Simulation summary

Q: What does PET-MAD-S 1.6 (machine-learned potential) give for As2BGa2Sb (Imm2)?
A: The polycrystalline shear modulus in the Voigt-Reuss-Hill approximation is 55.76 GPa, the VRH-averaged elastic modulus E is 134.2 GPa, the ν (Hill average) is 0.204, the calculated Vickers hardness (empirical relation) is 8.419 GPa, the aggregate compressional wave velocity V_P is 5.194 km/s and the transverse acoustic velocity v_T in polycrystalline form is 3.168 km/s.

Task: estimate the SevenNet-l3i5 (machine-learned potential) result for B6HfV2 (P6/mmm).
Answer: polycrystalline shear modulus in the Voigt-Reuss-Hill approximation 147.4 GPa, VRH-averaged elastic modulus E 375.6 GPa, elastic tensor component C11 544.4 GPa, elastic tensor component C12 205.9 GPa, elastic tensor component C13 151.8 GPa and elastic tensor component C33 417.9 GPa

Task: estimate the EAM (force field) result for Fe3Co2Ni5 (P2/m).
Answer: polycrystalline shear modulus in the Voigt-Reuss-Hill approximation 62.46 GPa, VRH-averaged elastic modulus E 165.4 GPa, highest Γ-point phonon frequency of the simulation cell 309.8 cm⁻¹, ν (Hill average) 0.324, aggregate compressional wave velocity V_P 5.279 km/s and transverse acoustic velocity v_T in polycrystalline form 2.692 km/s

Task: estimate the MACE-MPA-0 (machine-learned potential) result for Mg2Zn3CdSe4Te2 (Cm).
Answer: polycrystalline shear modulus in the Voigt-Reuss-Hill approximation 17.91 GPa, VRH-averaged elastic modulus E 47.38 GPa, highest Γ-point phonon frequency of the simulation cell 273.9 cm⁻¹, ΔE_mix vs. Cmc21 MgZn2Se2Te and Cmc21 MgCd2Se2Te 11.97 meV/atom, ν (Hill average) 0.323 and aggregate compressional wave velocity V_P 3.857 km/s

Q: What does r²SCAN give for CdInLiSeTe2 (P1)?
A: The polycrystalline shear modulus in the Voigt-Reuss-Hill approximation is 13.35 GPa, the VRH-averaged elastic modulus E is 34.97 GPa, the ΔE_mix vs. Cm LiCdInSe3 and Cm LiCdInTe3 is -6.585 meV/atom, the ν (Hill average) is 0.310, the aggregate compressional wave velocity V_P is 3.115 km/s and the transverse acoustic velocity v_T in polycrystalline form is 1.635 km/s.

Q: What does PBEsol give for LaIrAs2 (R-3m)?
A: The polycrystalline shear modulus in the Voigt-Reuss-Hill approximation is 65.12 GPa, the VRH-averaged elastic modulus E is 166.8 GPa, the elastic tensor component C11 is 253.4 GPa, the elastic tensor component C12 is 87.93 GPa, the elastic tensor component C13 is 85.73 GPa and the elastic tensor component C33 is 150.2 GPa.

Task: estimate the PET-OMat-S (machine-learned potential) result for Ba3NiRu2Ir3Sb6 (F222).
Answer: polycrystalline shear modulus in the Voigt-Reuss-Hill approximation 23.82 GPa, VRH-averaged elastic modulus E 63.06 GPa, highest Γ-point phonon frequency of the simulation cell 218.4 cm⁻¹, ν (Hill average) 0.324, aggregate compressional wave velocity V_P 3.243 km/s and transverse acoustic velocity v_T in polycrystalline form 1.655 km/s

Q: What does r²SCAN give for HgMg3Te4 (Pmm2)?
A: The polycrystalline shear modulus in the Voigt-Reuss-Hill approximation is 13.58 GPa, the VRH-averaged elastic modulus E is 36.43 GPa, the highest Γ-point phonon frequency of the simulation cell is 276.1 cm⁻¹, the ν (Hill average) is 0.341, the aggregate compressional wave velocity V_P is 3.439 km/s and the transverse acoustic velocity v_T in polycrystalline form is 1.690 km/s.

Task: estimate the rVV10 result for PbI2 (Cmc21).
Answer: polycrystalline shear modulus in the Voigt-Reuss-Hill approximation 7.05 GPa, VRH-averaged elastic modulus E 18.51 GPa and ν (Hill average) 0.313
As measured, PbI2 (CdI2 type, P-3m1) has a shear modulus of 6.59 GPa (298 K, Hill average of single-crystal elastic constants, Brillouin scattering) and a Poisson's ratio of 0.313 (298 K, Hill average of single-crystal elastic constants, Brillouin scattering).

Q: What does PBEsol give for ThNiPb (F-43m)?
A: The polycrystalline shear modulus in the Voigt-Reuss-Hill approximation is 50.65 GPa, the VRH-averaged elastic modulus E is 130.7 GPa, the elastic tensor component C11 is 220.2 GPa, the elastic tensor component C12 is 45.16 GPa and the elastic tensor component C44 is 34.53 GPa.

Task: estimate the PET-OMat-S (machine-learned potential) result for MoSiTa (P-62m).
Answer: polycrystalline shear modulus in the Voigt-Reuss-Hill approximation 120.6 GPa, VRH-averaged elastic modulus E 305.3 GPa, elastic tensor component C11 384.4 GPa, elastic tensor component C12 143.5 GPa, elastic tensor component C13 150.0 GPa and elastic tensor component C33 307.3 GPa

Q: What does PET-OMAD-S (machine-learned potential) give for RbNbCl6 (R-3)?
A: The polycrystalline shear modulus in the Voigt-Reuss-Hill approximation is 4.49 GPa, the VRH-averaged elastic modulus E is 11.51 GPa, the elastic tensor component C11 is 12.20 GPa, the elastic tensor component C12 is 5.27 GPa, the elastic tensor component C13 is 5.96 GPa and the elastic tensor component C33 is 24.73 GPa.

Q: What does SevenNet-0 (machine-learned potential) give for ZrNbGa (I4/mmm)?
A: The polycrystalline shear modulus in the Voigt-Reuss-Hill approximation is 16.27 GPa, the VRH-averaged elastic modulus E is 46.49 GPa, the elastic tensor component C11 is 115.4 GPa, the elastic tensor component C12 is 104.0 GPa, the elastic tensor component C13 is 93.42 GPa and the elastic tensor component C33 is 184.9 GPa.

Task: estimate the PBEsol result for Cs2PdSe2 (Immm).
Answer: polycrystalline shear modulus in the Voigt-Reuss-Hill approximation 11.04 GPa, VRH-averaged elastic modulus E 29.37 GPa, ν (Hill average) 0.331, aggregate compressional wave velocity V_P 2.778 km/s, transverse acoustic velocity v_T in polycrystalline form 1.397 km/s and Debye characteristic temperature from elastic data 148.3 K

Task: estimate the CHGNet 0.3.0 (machine-learned potential) result for AlInO8W2 (C2/c).
Answer: polycrystalline shear modulus in the Voigt-Reuss-Hill approximation 57.92 GPa, VRH-averaged elastic modulus E 155.7 GPa, highest Γ-point phonon frequency of the simulation cell 680.9 cm⁻¹, ΔE_mix vs. I41/a WAlO4 and I41/a WInO4 14.12 meV/atom, ν (Hill average) 0.344 and aggregate compressional wave velocity V_P 5.684 km/s

Q: What does PET-OMat-S (machine-learned potential) give for Ir5Nb2V (Amm2)?
A: The polycrystalline shear modulus in the Voigt-Reuss-Hill approximation is 135.5 GPa, the VRH-averaged elastic modulus E is 348.8 GPa, the highest Γ-point phonon frequency of the simulation cell is 257.8 cm⁻¹, the ΔE_mix vs. Amm2 V3Ir5 and Amm2 Nb3Ir5 is -28.66 meV/atom, the ν (Hill average) is 0.287 and the aggregate compressional wave velocity V_P is 5.257 km/s.

Q: What does PET-MAD-S 1.6 (machine-learned potential) give for AsBa6H6Mg6P5 (P31m)?
A: The polycrystalline shear modulus in the Voigt-Reuss-Hill approximation is 26.61 GPa, the VRH-averaged elastic modulus E is 65.48 GPa, the highest Γ-point phonon frequency of the simulation cell is 1150 cm⁻¹, the ΔE_mix vs. P3m1 BaMgAsH and P3m1 BaMgPH is 0.267 meV/atom, the ν (Hill average) is 0.230 and the aggregate compressional wave velocity V_P is 4.438 km/s.

Task: estimate the SevenNet-0 (machine-learned potential) result for Mn2PtNi9 (P-3m1).
Answer: polycrystalline shear modulus in the Voigt-Reuss-Hill approximation 59.78 GPa, VRH-averaged elastic modulus E 162.9 GPa, elastic tensor component C11 301.0 GPa, elastic tensor component C12 163.5 GPa, elastic tensor component C13 137.2 GPa and elastic tensor component C33 296.6 GPa

Task: estimate the PET-OMat-S (machine-learned potential) result for CrFeV (P4/nmm).
Answer: polycrystalline shear modulus in the Voigt-Reuss-Hill approximation 88.54 GPa, VRH-averaged elastic modulus E 228.6 GPa, elastic tensor component C11 309.3 GPa, elastic tensor component C12 131.4 GPa, elastic tensor component C13 108.2 GPa and elastic tensor component C33 326.8 GPa

Q: What does SevenNet-l3i5 (machine-learned potential) give for Co2Pd3 (R-3m)?
A: The polycrystalline shear modulus in the Voigt-Reuss-Hill approximation is 60.56 GPa, the VRH-averaged elastic modulus E is 161.1 GPa, the elastic tensor component C11 is 282.0 GPa, the elastic tensor component C12 is 132.1 GPa, the elastic tensor component C13 is 91.19 GPa and the elastic tensor component C33 is 240.7 GPa.

Task: estimate the PET-OMat-S (machine-learned potential) result for CdHf4Pt4Zn3 (P-1).
Answer: polycrystalline shear modulus in the Voigt-Reuss-Hill approximation 55.48 GPa, VRH-averaged elastic modulus E 148.4 GPa, highest Γ-point phonon frequency of the simulation cell 212.7 cm⁻¹, ΔE_mix vs. Cmcm HfPtZn and Cmcm HfPtCd 10.53 meV/atom, ν (Hill average) 0.337 and aggregate compressional wave velocity V_P 4.013 km/s

Q: What does PET-OMat-S (machine-learned potential) give for Ba2SSe3V (P21)?
A: The polycrystalline shear modulus in the Voigt-Reuss-Hill approximation is 12.64 GPa, the VRH-averaged elastic modulus E is 32.58 GPa, the highest Γ-point phonon frequency of the simulation cell is 422.6 cm⁻¹, the ΔE_mix vs. P21/m Ba2VS4 and P21/m Ba2VSe4 is -4.056 meV/atom, the ν (Hill average) is 0.288 and the aggregate compressional wave velocity V_P is 3.055 km/s.

Task: estimate the SevenNet-0 (machine-learned potential) result for Ba8LaO10Y (P4).
Answer: polycrystalline shear modulus in the Voigt-Reuss-Hill approximation 27.40 GPa, VRH-averaged elastic modulus E 71.25 GPa, highest Γ-point phonon frequency of the simulation cell 407.2 cm⁻¹, ΔE_mix vs. I4 Ba4LaO5 and I4 Ba4YO5 -0.056 meV/atom, ν (Hill average) 0.300 and aggregate compressional wave velocity V_P 4.046 km/s

Task: estimate the PET-OMat-S (machine-learned potential) result for Ca8Pd6Sr (R-3).
Answer: polycrystalline shear modulus in the Voigt-Reuss-Hill approximation 15.22 GPa, VRH-averaged elastic modulus E 40.34 GPa, elastic tensor component C11 55.80 GPa, elastic tensor component C12 28.78 GPa, elastic tensor component C13 29.47 GPa and elastic tensor component C33 58.51 GPa

Task: estimate the PET-OMat-S+D3(BJ) (machine-learned potential) result for HfS3Se3TiZr (R3).
Answer: polycrystalline shear modulus in the Voigt-Reuss-Hill approximation 27.67 GPa, VRH-averaged elastic modulus E 67.70 GPa, elastic tensor component C11 120.9 GPa, elastic tensor component C12 28.12 GPa, elastic tensor component C13 13.67 GPa and elastic tensor component C33 50.78 GPa

Task: estimate the PET-MAD-S 1.6+D3(BJ) (machine-learned potential) result for AsPSb2Si2Zn2 (C2).
Answer: polycrystalline shear modulus in the Voigt-Reuss-Hill approximation 38.64 GPa, VRH-averaged elastic modulus E 96.87 GPa, highest Γ-point phonon frequency of the simulation cell 426.6 cm⁻¹, ΔE_mix vs. C2 Zn2Si2PAs3 and C2 Zn2Si2PSb3 31.87 meV/atom, ν (Hill average) 0.254 and aggregate compressional wave velocity V_P 4.943 km/s

Task: estimate the SevenNet-0 (machine-learned potential) result for Cr3Pt2W3 (R32).
Answer: polycrystalline shear modulus in the Voigt-Reuss-Hill approximation 51.29 GPa, VRH-averaged elastic modulus E 144.6 GPa, highest Γ-point phonon frequency of the simulation cell 263.9 cm⁻¹, ΔE_mix vs. Pm-3n Cr3Pt and Pm-3n W3Pt 7.447 meV/atom, ν (Hill average) 0.410 and aggregate compressional wave velocity V_P 4.637 km/s

Task: estimate the EAM (force field) result for Ti2Ni3Cu (P-3m1).
Answer: polycrystalline shear modulus in the Voigt-Reuss-Hill approximation 27.44 GPa, VRH-averaged elastic modulus E 76.51 GPa, elastic tensor component C11 210.8 GPa, elastic tensor component C12 89.73 GPa, elastic tensor component C13 59.39 GPa and elastic tensor component C33 245.8 GPa

Q: What does MACE-MPA-0 (machine-learned potential) give for Sc2TaCo3 (P4/mmm)?
A: The polycrystalline shear modulus in the Voigt-Reuss-Hill approximation is 61.37 GPa, the VRH-averaged elastic modulus E is 159.6 GPa, the elastic tensor component C11 is 244.1 GPa, the elastic tensor component C12 is 94.51 GPa, the elastic tensor component C13 is 84.66 GPa and the elastic tensor component C33 is 192.6 GPa.

Task: estimate the MACE-MPA-0 (machine-learned potential) result for CoFeNi6 (Fm-3m).
Answer: polycrystalline shear modulus in the Voigt-Reuss-Hill approximation 105.9 GPa, VRH-averaged elastic modulus E 273.1 GPa, elastic tensor component C11 311.8 GPa, elastic tensor component C12 167.5 GPa, elastic tensor component C44 137.0 GPa and highest Γ-point phonon frequency of the simulation cell 288.4 cm⁻¹

Q: What does PBEsol give for Cu2I4Mg (I-42m)?
A: The polycrystalline shear modulus in the Voigt-Reuss-Hill approximation is 10.14 GPa, the VRH-averaged elastic modulus E is 26.29 GPa, the elastic tensor component C11 is 32.00 GPa, the elastic tensor component C12 is 20.44 GPa, the elastic tensor component C13 is 16.19 GPa and the elastic tensor component C33 is 26.32 GPa.

Q: What does PET-OMat-S (machine-learned potential) give for GeSi4Sn (I-4m2)?
A: The polycrystalline shear modulus in the Voigt-Reuss-Hill approximation is 45.48 GPa, the VRH-averaged elastic modulus E is 112.2 GPa, the elastic tensor component C11 is 137.4 GPa, the elastic tensor component C12 is 25.90 GPa, the elastic tensor component C13 is 47.73 GPa and the elastic tensor component C33 is 112.6 GPa.